AcCs3F6 (space group R3, No. 146); HSE; calculated band gap Eg: 7.4 eV
Pb2TlNaF6 (space group P3m1, No. 156); r²SCAN; atomic volume: 18 Å³ per atom
Cr4Na3O8 (space group R3m, No. 160); r²SCAN; mass per unit volume: 4.15 g/cm3; E_hull (compound itself excluded from the hull): 40 meV per atom; cohesive energy (E_coh): 4.91 eV per atom
γ-WFe2O6; r²SCAN+U+rVV10; heat of formation: -1.9 eV per atom
V2CeB6 (space group Immm, No. 71), no spin; GGA-PBE; heat of formation: -0.7 eV per atom
BaCN2 (space group R-3m, No. 166); GGA-PBE; atomic volume: 21 Å³ per atom
LaP (space group Cmcm, No. 63); GGA-PBE; magnetization M: 0.0 μB per atom
NiCo2Ta (space group Ama2, No. 40); r²SCAN; atomic volume: 12 Å³ per atom
MoK2O2S2 (space group C2/c, No. 15); r²SCAN+rVV10; heat of formation: -1.7 eV per atom
P3N3Br6 (space group Cm); r²SCAN+D4; mass per unit volume: 3.13 g/cm3; E_hull (compound itself excluded from the hull): 27 meV per atom; vs measured: P3N3Br6 (Pnma): density 3.182 g/cm³ (293 K)
Cs6Pd2Pt (space group P-3m1); GGA-PBE; atomic volume: 50 Å³ per atom
WMnCl7 (space group C2/m, No. 12); r²SCAN+rVV10; mass per unit volume: 3.66 g/cm3; E_hull (compound itself excluded from the hull): 21 meV per atom; cohesive energy (E_coh): 3.62 eV per atom
CuSbSeBr2 (space group Pnma, No. 62); HSE06+D3; calculated minimum direct band gap: 1.26 eV; calculated band gap in the presence of spin-orbit coupling: 1.22 eV; mass per unit volume: 5.90 g/cm3; E_hull (compound itself excluded from the hull): 11 meV per atom
Al2Be3Si5C8 (space group R3m, No. 160); LDA; atomic volume: 9 Å³ per atom
LiNiVO4 (space group Imma); r²SCAN+U; heat of formation: -2.1 eV per atom
IrNaS2 (space group R-3m, No. 166); r²SCANh; magnetization M: 0.0 μB per atom